ordered W₀.₅Mo₀.₅S₂, nanosheet, -0.75% biaxial strain in its plane by HSEsol => theoretical smallest direct gap 2.472 eV